DFT results

Q: What does ωB97M-V//r2SCAN+rVV10 give for the reaction B(CH3)3(g) → B(CH3)2* + CH3* (dissociative adsorption; B(CH3)2 goes to the C atom and CH3 to the Si atom) at an atom of a step's edge and a top atom bonded to it (bare C and bare Si) on H-precovered 4H-SiC(0001) surface with bilayer steps, bare only where the reaction needs open sites (2.62 nm² surface cell) (remark: not checked against measurements)?
A: The E_ads of the unreacted molecule (negative = bound) is -0.61 eV and the overall reaction energy, from the separated reactants to the product is -2.69 eV.